At the PBEsol on HSE06 geometries level, interstitial H (charge -1; 2.7 Å into the GaN from the interface at the Ga face (0001) of GaN; nearest its centre are H at 0.0 Å, Ga at 1.8 Å and Ga at 1.9 Å) in a stack of Al2O3-on-GaN heterostructure with (0001) substrate orientation (remark: atoms' shifts narrowly missed their lab check; one small model of the interface; the glass has partly ordered) shows an initial-state N 1s binding-energy shift caused by the defect (one atom 3.8 Å from the defect's centre) of -0.30 eV.

According to PBEsol on HSE06 geometries, interstitial H (charge +1; 1.5 Å into the amorphous SiO2 from the interface at the Si face (0001) of 4H-SiC; nearest its centre are H at 0.0 Å, C at 1.1 Å and H at 1.7 Å) in a stack of nitrided SiO2 on the (0001) and (000-1) faces of 4H-SiC (remark: atoms' shifts narrowly missed their lab check; one small model of the interface; includes a wider rearrangement of the stack; atoms move off their sites) has an initial-state N 1s binding-energy shift caused by the defect (one atom 3.7 Å from the defect's centre) of -0.22 eV, an initial-state O 1s binding-energy shift caused by the defect (one atom 3.9 Å from the defect's centre) of 0.43 eV and an initial-state C 1s binding-energy shift caused by the defect (one atom 3.9 Å from the defect's centre) of 0.47 eV.

At the PBEsol on HSE06 geometries level, an O vacancy (charge 0; 2.7 Å into the amorphous SiO2 from the interface at the N face (000-1) of GaN; nearest its centre are Si at 0.9 Å, Si at 1.7 Å and O at 1.8 Å) in a stack of GaN with SiO2 films on its polar faces (remark: atoms' shifts narrowly missed their lab check; one small model of the interface) shows an initial-state N 1s binding-energy shift caused by the defect (one atom 3.7 Å from the defect's centre) of -1.71 eV, an initial-state Si 2p binding-energy shift caused by the defect (one atom 3.8 Å from the defect's centre) of 0.55 eV, an initial-state O 1s binding-energy shift caused by the defect (one atom 4.0 Å from the defect's centre) of -0.06 eV and an initial-state Ga 2p binding-energy shift caused by the defect (one atom 4.1 Å from the defect's centre) of 0.22 eV.

According to PBEsol on HSE06 geometries, an N dangling bond (backed by two Ga and one Al) (charge 0; spin moment 1 μB; 1.1 Å into the Al0.25Ga0.75N from the interface at the N face (000-1) of Al0.25Ga0.75N; nearest its centre are N at 0.0 Å, Al at 1.9 Å and Ga at 1.9 Å) in a stack of Al0.25Ga0.75N with SiO2 films on its polar faces (remark: atoms' shifts narrowly missed their lab check; one small model of the interface) has an initial-state N 1s binding-energy shift caused by the defect (one atom 0.0 Å from the defect's centre) of 0.37 eV, an initial-state Al 2p binding-energy shift caused by the defect (one atom 1.9 Å from the defect's centre) of -0.12 eV, an initial-state Ga 2p binding-energy shift caused by the defect (mean over 2 atoms 1.9 Å from the defect's centre) of -0.06 eV, an initial-state Ga 2p binding-energy shift caused by the defect (one atom 2.9 Å from the defect's centre) of -0.01 eV, an initial-state N 1s binding-energy shift caused by the defect (mean over 2 atoms 2.9 Å from the defect's centre) of 0.04 eV and an initial-state N 1s binding-energy shift caused by the defect (one atom 3.0 Å from the defect's centre) of 0.02 eV.

At the PBEsol on HSE06 geometries level, an N vacancy (charge 0; spin moment 1 μB; 6.2 Å into the amorphous Si3N4 from the interface; nearest its centre are N at 1.0 Å, Si at 1.9 Å and Si at 2.1 Å) in a stack of SiO2/Si3N4 (remark: atoms' shifts narrowly missed their lab check; one small model of the interface) shows an initial-state N 1s binding-energy shift caused by the defect (one atom 1.0 Å from the defect's centre) of -0.09 eV, an initial-state Si 2p binding-energy shift caused by the defect (one atom 1.9 Å from the defect's centre) of -0.41 eV, an initial-state Si 2p binding-energy shift caused by the defect (one atom 2.1 Å from the defect's centre) of -0.39 eV, an initial-state Si 2p binding-energy shift caused by the defect (one atom 2.3 Å from the defect's centre) of -0.69 eV, an initial-state N 1s binding-energy shift caused by the defect (one atom 2.3 Å from the defect's centre) of 0.55 eV and an initial-state N 1s binding-energy shift caused by the defect (one atom 2.9 Å from the defect's centre) of -0.27 eV.

At the PBEsol on HSE06 geometries level, interstitial H (charge -1; 0.9 Å into the amorphous Si3N4 from the interface at the metal face (0001) of Al0.25Ga0.75N; nearest its centre are H at 0.0 Å, Ga at 1.5 Å and H at 2.0 Å) in a stack of Al0.25Ga0.75N with Si3N4 films on its polar faces (remark: atoms' shifts narrowly missed their lab check; one small model of the interface; a bond of the stack has broken) shows an initial-state N 1s binding-energy shift caused by the defect (one atom 3.0 Å from the defect's centre) of -0.43 eV, an initial-state N 1s binding-energy shift caused by the defect (one atom 3.1 Å from the defect's centre, the lower in value of 2 sorts there) of -0.52 eV, an initial-state N 1s binding-energy shift caused by the defect (one atom 3.1 Å from the defect's centre, the higher in value of 2 sorts there) of -0.44 eV, an initial-state Ga 2p binding-energy shift caused by the defect (one atom 3.2 Å from the defect's centre) of -0.29 eV, an initial-state N 1s binding-energy shift caused by the defect (one atom 3.2 Å from the defect's centre) of -0.44 eV and an initial-state Si 2p binding-energy shift caused by the defect (one atom 3.2 Å from the defect's centre) of -0.32 eV.